Calculated properties

amorphous SiO2 between Mo(110) electrodes with 1.8 more O per nm², O atom (bonded to 2 Si at 1.62 Å and 1 La at 2.91 Å; bonded to the added La; 3.8 Å into the amorphous SiO2 from the electrode's outer plane) at La on Mo's site (1.6 Å into the amorphous SiO2 from the electrode's outer plane) in a stack | LAK ΔSCF on r²SCAN geometries (remark: atoms' shifts narrowly missed their lab check; one small model of the interface; the stack has a lower, rebuilt form; includes a wider rearrangement of the stack; atoms move off their sites; the shift's zero is unsure by a few tenths of an eV) | core-level O 1s binding-energy shift (relative to the mean line 3 to 5.5 Å from the metal in the amorphous SiO2 without the defect) 0.70 eV
amorphous mixed oxide of indium, gallium and zinc in the atomic proportions 3:2:1, O atom (of a hydroxyl; neighbours In at 2.14 Å (which has 5 O), In at 2.20 Å (6 O); H at 1.001 Å; 1.0 Å from the defect) at interstitial H (charge -1; as a hydroxyl; nearest metals Ga at 2.3 Å, In at 2.3 Å, In at 2.6 Å, In at 2.9 Å and Ga at 2.9 Å) | HSE06 ΔSCF on r²SCAN geometries (remark: a learned potential made the glass; it may ionize in a larger cell; metals trap two of the electrons, and in HSE06 such forms are almost never as stable as charge +1; without the cell's charged background, about 0.2 eV higher per unit of positive charge) | core-level O 1s binding-energy shift (relative to its element's mean in the defect-free film) 0.37 eV
o-Hf0.5Zr0.5O2(100) on a-SiO2, O atom (bonded to 1 Si at 1.58 Å and 1 Hf at 2.07 Å with an angle of 97°; 4.7 Å from the defect's centre; 0.5 Å into the amorphous SiO2 from the interface) at an O vacancy (charge 0; 3.0 Å into the orthorhombic Hf0.5Zr0.5O2 from the interface) in a stack | HSE06 ΔSCF (remark: atoms' shifts narrowly missed their lab check; one small model of the interface; the alloy is an ordered stand-in) | core-level O 1s binding-energy shift (relative to the same atom without the defect) 0.00 eV
clean, dimerized Si0.5Ge0.5(100) with p(2x2) dimer buckling, O atom (bonded to 2 Si of the surface) of reacted N2O (split into N2 (with no bond to the surface) and O (on Si)), at a coverage of 0.82/nm² | r²SCAN ΔSCF on r²SCAN+rVV10 geometries (remark: not checked against measurements; one random arrangement of the alloy; other products may be lower) | core-level O 1s binding-energy shift (relative to O bonded to N in gaseous N2O) -5.67 eV | initial-state part of the O 1s shift (relative to O bonded to N in gaseous N2O) -1.90 eV | final-state (screening) part of the O 1s shift (relative to O bonded to N in gaseous N2O) -3.77 eV
bilayer of a-Al2O3 on top of a-In3GaZn2O8, O atom (bonded to 1 H at 1.00 Å, 1 Zn at 1.97 Å, 1 Ga at 2.02 Å and 1 In at 2.35 Å; bonded to the added H; 1.6 Å into the amorphous In3GaZn2O8 from the interface) at an O vacancy with added H (charge +3; 0.9 Å into the amorphous In3GaZn2O8 from the interface) in a stack | PBEsol ΔSCF on HSE06 geometries (remark: atoms' shifts narrowly missed their lab check; one small model of the interface; includes a wider rearrangement of the stack; atoms move off their sites; the passivant doesn't stay bonded at the defect) | core-level O 1s binding-energy shift (relative to the same atom without the defect) 2.33 eV | initial-state part of the O 1s shift (relative to the same atom without the defect) 1.97 eV | final-state (screening) part of the O 1s shift (relative to the same atom without the defect) 0.36 eV
amorphous Ga-Zn oxide (Ga:Zn = 1:1), O atom (of a hydroxyl; neighbours Ga at 1.93 Å (which has 5 O), Zn at 2.04 Å (5 O); H at 0.984 Å; 0.98 Å from the defect) at interstitial H (charge -1; as a hydroxyl; nearest metals Zn at 2.6 Å, Ga at 2.6 Å, Zn at 2.7 Å, Zn at 2.8 Å and Ga at 2.9 Å) | LAK ΔSCF on r²SCAN geometries (remark: a learned potential made the glass; metals trap two of the electrons; without the cell's charged background, about 0.2 eV higher per unit of positive charge) | core-level O 1s binding-energy shift (relative to its element's mean in the defect-free film) 0.25 eV
amorphous HfO2 sandwiched between two Pt(111) electrodes, O atom (bonded to 3 Hf at 2.00 to 2.15 Å; 2.8 Å from the defect's centre; 3.1 Å into the amorphous HfO2 from the electrode's outer plane) at interstitial N (0.9 Å outside the electrode's outer plane) in a stack | PBEsol ΔSCF on r²SCAN geometries (remark: atoms' shifts narrowly missed their lab check; one small model of the interface; the stack has a lower, rebuilt form) | core-level O 1s binding-energy shift (relative to the same atom without the defect) -0.03 eV | initial-state part of the O 1s shift (relative to the same atom without the defect) -0.21 eV | final-state (screening) part of the O 1s shift (relative to the same atom without the defect) 0.18 eV
amorphous mixed oxide of indium, gallium and zinc in the atomic proportions 3:1:1, O atom (neighbours In at 2.03 Å (which has 5 O), In at 2.04 Å (5 O), In at 2.16 Å (6 O); 3.88 Å from the defect) at an O vacancy (charge 0; the missing O was bonded to 1 In and 2 Ga; nearest metals In at 1.4 Å, Ga at 1.8 Å, Ga at 2.3 Å, In at 3.5 Å and In at 3.5 Å) | LAK ΔSCF on r²SCAN geometries (remark: not checked against measurements; a learned potential made the glass; it may ionize in a larger cell) | core-level O 1s binding-energy shift (relative to its element's mean in the defect-free film) -0.63 eV
amorphous mixed oxide of indium, gallium and zinc in the atomic proportions 1:3:6, O atom (of a hydroxyl; neighbours Ga at 1.87 Å (which has 5 O), Zn at 2.05 Å (4 O); H at 1.022 Å; 1.02 Å from the defect) at interstitial H (charge +1; as a hydroxyl; nearest metals Ga at 2.4 Å, Ga at 2.5 Å, Zn at 2.6 Å, Zn at 2.7 Å and Ga at 2.9 Å) | r²SCAN ΔSCF (remark: a learned potential made the glass; without the cell's charged background, about 0.2 eV higher per unit of positive charge) | core-level O 1s binding-energy shift (relative to its element's mean in the defect-free film) 1.22 eV
hexagonal La2O3 with a bare (0001) surface, O atom (bonded to C, and to La of the surface; accepting an H bond from O) of intact adsorbed acetylacetone (enol), at a coverage of 0.83/nm² | PBEsol ΔSCF on r²SCAN+rVV10 geometries (remark: not checked against measurements; at best metastable, as a reacted form is lower; a little less sure, as it converged slowly) | core-level O 1s binding-energy shift (relative to O bonded to C in gaseous Hacac) -1.83 eV
bilayer of a-Al2O3 on top of a-InGaZnO4, O atom (bonded to 1 H at 0.98 Å, 1 Ga at 1.92 Å and 2 In at 2.23 to 2.47 Å; bonded to the added H; 5.8 Å into the amorphous InGaZnO4 from the interface) at C on O's site with added H (charge +7; 4.6 Å into the amorphous InGaZnO4 from the interface) in a stack | HSE06 ΔSCF (remark: atoms' shifts narrowly missed their lab check; one small model of the interface; includes a wider rearrangement of the stack; an unsure alignment; atoms move off their sites) | core-level O 1s binding-energy shift (relative to the mean line inside the amorphous InGaZnO4 without the defect) 2.59 eV
amorphous Ga2O3, O atom (neighbours Ga at 1.84 Å (which has 4 O), Ga at 1.87 Å (4 O), Ga at 1.94 Å (4 O)), defect-free, quenched sample 7 | LAK ΔSCF on r²SCAN geometries (remark: not checked against measurements; a learned potential made the glass) | core-level O 1s binding-energy shift (relative to its element's mean in the defect-free film) 0.81 eV
Si0.75Ge0.25(001) channel strained to Si with HfO2/SiO2 as gate dielectric, O atom (bonded to 2 Si at 1.61 to 1.64 Å with an angle of 132°; 4.2 Å from the defect's centre; 0.8 Å into the amorphous SiO2 from the Si0.75Ge0.25/SiO2 interface at the channel's upper face) at a Si vacancy with added 2 H (charge -1; spin moment 1 μB; 2.5 Å into the Si0.75Ge0.25 from the Si0.75Ge0.25/SiO2 interface at the channel's upper face) in a stack | HSE06 ΔSCF (remark: atoms' shifts narrowly missed their lab check; one small model of the interface; the alloy is an ordered stand-in; the mean of any spin-split line) | core-level O 1s binding-energy shift (relative to the mean line inside the amorphous SiO2 on the channel's upper face without the defect) -0.75 eV
hydroxylated wurtzite ZnO(0001), with 5.6 bridging OH per nm², O atom (in OH; bonded to H, and to 3 Zn of the surface) of reacted HCOOH (split into OH (on Zn) and CHO (on O and Zn)), coverage 0.92 per nm² | r²SCAN ΔSCF on r²SCAN+rVV10 geometries (remark: not checked against measurements; the slab has an unscreened polarization field; other products may be lower) | core-level O 1s binding-energy shift (relative to O bonded to H and C in gaseous HCOOH) -6.25 eV | initial-state part of the O 1s shift (relative to O bonded to H and C in gaseous HCOOH) -3.64 eV | final-state (screening) part of the O 1s shift (relative to O bonded to H and C in gaseous HCOOH) -2.61 eV
low-density non-crystalline InGaZnO4 (mass density 5.24 g/cm³), O atom (of a hydroxyl; neighbours Ga at 1.88 Å (which has 4 O), In at 2.18 Å (6 O); H at 0.969 Å; 0.97 Å from the defect) at interstitial H (charge +1; as a hydroxyl; nearest metals Ga at 2.4 Å, In at 2.6 Å, Zn at 2.7 Å, Ga at 2.9 Å and Zn at 3.4 Å) | r²SCAN ΔSCF (remark: a learned potential made the glass; without the cell's charged background, about 0.2 eV higher per unit of positive charge) | core-level O 1s binding-energy shift (relative to its element's mean in the defect-free film) 2.11 eV
bilayer of a-HfO2 on top of a-InGaZn4O7, O atom (bonded to 1 H at 1.00 Å, 1 Zn at 1.99 Å and 1 In at 2.08 Å; bonded to the added H; 2.1 Å into the amorphous InGaZn4O7 from the interface) at N on O's site with added H (charge +6; 4.0 Å into the amorphous InGaZn4O7 from the interface) in a stack | r²SCAN ΔSCF on HSE06 geometries (remark: atoms' shifts narrowly missed their lab check; one small model of the interface; includes a wider rearrangement of the stack; an unsure alignment; atoms move off their sites) | core-level O 1s binding-energy shift (relative to the same atom without the defect) 1.85 eV
amorphous In-Ga-O with In:Ga = 3:1, O atom (neighbours Ga at 1.98 Å (which has 4 O), Ga at 2.08 Å (5 O), In at 2.24 Å (5 O), In at 2.29 Å (5 O); 2.19 Å from the defect) at an O vacancy (charge +2; the missing O was bonded to 2 In and 1 Ga; nearest metals In at 2.3 Å, Ga at 2.3 Å, In at 2.4 Å, Ga at 3.2 Å and In at 3.4 Å) | r²SCAN ΔSCF (remark: not checked against measurements; a learned potential made the glass; includes a lasting rearrangement of the glass; without the cell's charged background, about 0.2 eV higher per unit of positive charge) | core-level O 1s binding-energy shift (relative to its element's mean in the defect-free film) 0.59 eV
bilayer of a-HfO2 on top of a-InGaZnO4, O atom (bonded to 3 Hf at 2.02 to 2.15 Å; 0.5 Å from the defect's centre; 2.3 Å into the amorphous HfO2 from the interface) at an O vacancy (charge +2; 1.9 Å into the amorphous HfO2 from the interface) in a stack | HSE06 ΔSCF (remark: atoms' shifts narrowly missed their lab check; one small model of the interface; includes a wider rearrangement of the stack; atoms move off their sites; the defect has rebonded away from its first site) | core-level O 1s binding-energy shift (relative to the same atom without the defect) 1.13 eV
bilayer of a-HfO2 on top of a-InGa3Zn2O8, O atom (bonded to 2 Ga at 1.89 to 1.96 Å, 1 In at 2.14 Å and 1 Zn at 2.22 Å; 3.6 Å from the defect's centre; 2.6 Å into the amorphous InGa3Zn2O8 from the interface) at an O vacancy with 2 N in place of 2 O beside it (charge +6; 0.5 Å into the amorphous InGa3Zn2O8 from the interface) in a stack | HSE06 ΔSCF (remark: atoms' shifts narrowly missed their lab check; one small model of the interface; includes a wider rearrangement of the stack; an unsure alignment; atoms move off their sites; the defect has rebonded away from its first site) | core-level O 1s binding-energy shift (relative to the same atom without the defect) 1.82 eV
bare (111)-oriented aluminum surface, O atom (bonded to C; one of 2 alike) of intact adsorbed CoCp(CO)2, at a coverage of 0.91/nm² | r²SCAN ΔSCF on r²SCAN+rVV10 geometries (remark: not checked against measurements; partly dissociated, with a bond stretched by over 18%) | core-level O 1s binding-energy shift (relative to O bonded to C in gaseous CoCp(CO)2, after adding the adsorbate-free surface's work function) -2.45 eV | initial-state part of the O 1s shift (relative to O bonded to C in gaseous CoCp(CO)2, after adding the adsorbate-free surface's work function) -0.09 eV | final-state (screening) part of the O 1s shift (relative to O bonded to C in gaseous CoCp(CO)2, after adding the adsorbate-free surface's work function) -2.36 eV
amorphous In-Ga oxide (In:Ga = 1:1), O atom (neighbours Ga at 1.88 Å (which has 4 O), In at 2.09 Å (6 O), In at 2.21 Å (4 O); 2.35 Å from the defect) at an O vacancy with one H 2.1 Å away (charge -1; as H on metal; the missing O was bonded to 1 In and 2 Ga; the metals nearest to the vacant site are Ga at 1.4 Å, In at 1.7 Å, Ga at 2.5 Å, Ga at 3.4 Å and Ga at 3.4 Å) | LAK ΔSCF on r²SCAN geometries (remark: not checked against measurements; a learned potential made the glass; the structure isn't a minimum in HSE06; metals trap two of the electrons, and in HSE06 such forms are almost never as stable as charge +1; without the cell's charged background, about 0.2 eV higher per unit of positive charge) | core-level O 1s binding-energy shift (relative to its element's mean in the defect-free film) -0.93 eV
amorphous mixed oxide of indium, gallium and zinc in the atomic proportions 1:4:1, O atom (of a hydroxyl; neighbours Ga at 1.96 Å (which has 6 O), Zn at 2.01 Å (4 O), Ga at 2.13 Å (5 O); H at 0.983 Å; 0.98 Å from the defect) at interstitial H (charge -1; as a hydroxyl; nearest metals Zn at 2.4 Å, Ga at 2.4 Å, Ga at 2.4 Å, Ga at 2.5 Å and Ga at 2.7 Å) | HSE06 ΔSCF on r²SCAN geometries (remark: a learned potential made the glass; metals trap two of the electrons, and in HSE06 such forms are almost never as stable as charge +1; includes a lasting rearrangement of the glass; without the cell's charged background, about 0.2 eV higher per unit of positive charge) | core-level O 1s binding-energy shift (relative to its element's mean in the defect-free film) 0.75 eV
amorphous In-Ga oxide (In:Ga = 1:5), O atom (neighbours Ga at 1.87 Å (which has 4 O), Ga at 1.90 Å (5 O), Ga at 2.15 Å (3 O); 3.08 Å from the defect) at an O vacancy holding one H (charge -1; as H on metal; the missing O was bonded to 3 Ga; nearest metals Ga at 1.8 Å, Ga at 1.8 Å, Ga at 2.0 Å, Ga at 3.3 Å and Ga at 3.6 Å) | r²SCAN ΔSCF (remark: not checked against measurements; a learned potential made the glass; metals trap two of the electrons, and in HSE06 such forms are almost never as stable as charge +1; without the cell's charged background, about 0.2 eV higher per unit of positive charge) | core-level O 1s binding-energy shift (relative to its element's mean in the defect-free film) -0.13 eV
amorphous In-Zn-O with In:Zn = 1:3, O atom (of a hydroxyl; neighbours Zn at 2.01 Å (which has 4 O), In at 2.10 Å (5 O), In at 2.54 Å (6 O); H at 0.997 Å; 1.0 Å from the defect) at interstitial H (charge +1; as a hydroxyl; nearest metals Zn at 2.3 Å, Zn at 2.5 Å, In at 2.8 Å, In at 2.8 Å and In at 3.0 Å) | LAK ΔSCF on r²SCAN geometries (remark: a learned potential made the glass; includes a lasting rearrangement of the glass; without the cell's charged background, about 0.2 eV higher per unit of positive charge) | core-level O 1s binding-energy shift (relative to its element's mean in the defect-free film) 1.15 eV